DFT results

According to r2SCAN meta-GGA, the (Si_Ga + Zn_Ga) complex in gallium nitride (charge 0, C1 symmetry, local vibrational mode: the 6th highest of 8, in a phonon gap) (remark: its lab check passed, but had no case like this) has a ²⁸Si→³⁰Si isotope shift of the harmonic frequency for the defect's Si atom of -5.9 1/cm.